Calculated properties

| crystal | symmetry | system | method | remark | result |
|---|---|---|---|---|---|
| amorphous HfO2 with a surface OH concentration of 6.7 × 10¹⁴ cm⁻² | - | etch step *Hf + *OH + HF(g) → *Hf-F + H2O(g) (HF turning OH into H2O), surface area of 1.19 nm² per cell | rev-vdW-DF2//r2SCAN+rVV10 | not checked against measurements; one patch of a glass that a learned potential made; other bonds change too | energy barrier referenced to an intermediate 0.23 eV; energy of the transition state relative to the isolated reactants -0.75 eV; energy barrier of the back reaction from the adsorbed products 0.62 eV |
| W(110) with a (2×1) array of threefold-coordinated O adatoms at a coverage of 0.5 ML | - | reaction Hf(NMe2)4 → Hf(NMe2)3* + NMe2* (Hf(NMe2)4 = tetrakis(dimethylamido)hafnium), 1.13 nm² slab cell, gas phase at 10 Pa | transition-state theory on rev-vdW-DF2//r2SCAN+rVV10 | this method missed its lab check on sticking probabilities; no saddle was found; the adsorbed molecule has a nearly broken bond | base-10 logarithm of the per-site forward rate in s⁻¹ at 250 °C, assuming no reverse reaction 4.1 |
| the gas-phase ion-pair formation e⁻ + LaHEt2 → LaHEt⁺ + C2H5⁻ + e⁻ | - | - | ωB97M-V//ωB97X-D3(BJ) | not checked against measurements | thermochemical threshold at 0 K 8.00 eV |
| amorphous InGaZnO4 | - | one He atom, at one cell's bottleneck, in a ring of 2 Ga, 2 Zn and 4 O atoms, centred 1.26 Å from the nearest atom of the undisturbed glass, closest contact He to O 2.07 Å | r2SCAN+rVV10 | not checked against measurements; a learned potential made the glass; bonds of the glass change; the energy may include a settling of the glass | energy barrier for permeation from the gas phase to the highest saddle point on the most favourable path through the glass 1.74 eV; overall diffusion barrier along the optimal minimum-energy path (MEP) through the glass, referenced to the lowest-energy site 1.54 eV; ZPE correction to the permeation barrier 0.08 eV |
| benzotriazole adsorbed on bare monoclinic ZrO2(-111) | - | molecularly adsorbed at 0.75 per nm² | RPBE-D3//r2SCAN+rVV10 | - | ΔE_ads (negative means binding) -1.28 eV |
| the reaction Al(CH3CH(CH2)CH3)I2* → Al(CH3CH(CH2)CH3)I* + I* on Al/Sc-terminated Al3Sc(111) | - | - | rev-vdW-DF2 | this method puts whole depositions too far uphill | surface reaction energy ΔE, each adsorbate in its own cell -0.13 eV |
| CH4(ad) → CH3(ad) + H(ad) on Al/Ni-terminated NiAl(110) precovered with 12.8 × 10¹⁴ Al atoms/cm² | - | in-plane cell area 0.94 nm² | optB88-vdW//rev-vdW-DF2 | the same calculation in rev-vdW-DF2 missed its lab check on clean surfaces' barriers; the surface itself rearranges | transition-state energy relative to the separately adsorbed products 1.47 eV |
| amorphous mixed oxide of indium, gallium and zinc in the atomic proportions 1:3:2 | - | O atom (bonded to 1 In, 1 Ga and 1 Zn; 2.51 Å from the defect) at an O vacancy holding two H (charge 0; as two H on metals; the missing O was bonded to 2 In and 1 Ga; nearest metals In at 1.8 Å, Ga at 1.8 Å, In at 2.3 Å, Ga at 3.1 Å and Ga at 3.2 Å) | DFT-r2SCAN | not checked against measurements; a learned potential made the glass; with the core hole its sign may differ | initial-state O 1s binding energy relative to the average for oxygen in the defect-free film -0.28 eV; initial-state O 1s core-level binding energy shift relative to the same atom in the defect-free structure 0.09 eV |
| SiBrCH3* → CH3* + SiBr* on Si-terminated Mo3Si(110) | - | - | harmonic transition-state theory on rev-vdW-DF2 | this method missed its lab check on barriers | decadic logarithm of the forward rate coefficient in s⁻¹ at 200 °C -1.5; decadic logarithm of the forward rate coefficient in s⁻¹ at 300 °C 0.9; decadic logarithm of the forward rate coefficient in s⁻¹ at 400 °C 2.6; log10 k_b (s⁻¹ per site, unit coverages) at 300 °C 2.9 |
| CH2NH(ads) → CHNH(ads) + H(ads) on the Ru(10-15) surface | - | - | RPBE//rev-vdW-DF2 | - | activation barrier relative to the adsorbed reactant 0.74 eV; E_TS − E(gas-phase reactant) -0.90 eV |
| CoSi2(111) (bare, Si-Co-Si termination) | - | Si atom (in SiH3; bonded to 3 H, and to Co of the surface) of reacted Si2H6 (split into SiH3 (on Co) and SiH3 (on Co and Si)), adsorbed at an areal density of 0.91/nm² | r2SCAN ΔSCF on r2SCAN+rVV10 geometries | its lab check passed, but had no case like this; other products may be lower | Si 2p3/2 core-level binding energy relative to E_F (calibrated against one experimental peak) 99.24 eV; Si 2p3/2 CLS relative to the substrate component -0.15 eV; initial-state part of BE(Si 2p3/2) − BE(substrate Si 2p3/2) -0.89 eV; final-state component of the Si 2p3/2 CLS (referenced to the substrate line) 0.74 eV |
| Si3Ge (space group P-4m2) in which As replaces 6.25% of the Ge atoms (7.5×10²⁰ cm⁻³) | - | ordered-alloy model without spin-orbit coupling, periodic arrangement of neutral dopant atoms, undoped bulk r2SCAN cell dimensions | HSE06 on r2SCAN geometries | not checked against measurements | doping-induced valence band edge shift (aligned at the host cores) -0.057 eV; VBM spectral weight 99 %; proportion of the VBM wavefunction residing on As 1.4 %; energy shift of the bottom of the conduction band on doping, with the cores of the host atoms lined up -0.148 eV; Bloch character retained by the conduction band edge 93 %; proportion of the CBM wavefunction residing on As 5.6 % |
| initially clean buckled-dimer Si(100)-p(2×2) with 13.5 F atoms added per nm² | - | one impact of a neutral 25 eV Ar atom, incident along the normal, aimed at a point 0.1 Å from the highest Si atom, on a line that passes 1.30 Å from F 0.8 Å above the top and 1.50 Å from F 0.6 Å above the top, slab at 0 K, depths below the host's highest atom, negative above it | r2SCAN molecular dynamics | one trajectory, not a mean | nearest-neighbor distance of the projectile at t = 1.2 fs 3.23 angstrom; nearest-neighbor distance of the projectile at t = 7.1 fs 2.65 angstrom; nearest-neighbor distance of the projectile at t = 13.1 fs 2.13 angstrom; nearest-neighbor distance of the projectile at t = 19.6 fs 1.81 angstrom; nearest-neighbor distance of the projectile at t = 24.7 fs 1.56 angstrom; nearest-neighbor distance of the projectile at t = 36.4 fs 2.14 angstrom |
| GaAs | F-43m | ordered alloy with S on 1 of 8 As sites, neutral Ga8As7S cell of symmetry F-43m, in tension along [111], other stresses relaxed | RPBE | - | σ_true (tension, ε = 10.9%) 6.45 GPa; σ_true (tension, ε = 12.5%) 6.30 GPa |
| rutile-structured TiO2 with 2 aluminum substituted for titanium and 1 missing oxygen atom per 16 formula units | - | most stable configuration found, (101)-oriented film, -2% in-plane biaxial strain, P1 symmetry, axes of the ideal rutile cell | DFT (LDA) | not checked against measurements; the rutile cell can't hold a distortion that may lower it; for one orientation of the dopants | cell length a 4.492 angstrom; b 4.446 angstrom; c-axis length 2.928 angstrom; V/Z 29.22 Å³; largest absolute difference between a cell angle and 90° 1.8 deg |
| (111) facet of CaF2 | - | reaction Ca* + 2 F* + HBr(g) → Ca vacancy + CaFBr(g) + HF(g) at a top Ca atom (originally bonded to 7 F), surface area of 1.52 nm² per cell | RPBE//r2SCAN+rVV10 | r2SCAN+rVV10 missed its lab check on which materials etch | total reaction energy per atom removed 4.44 eV |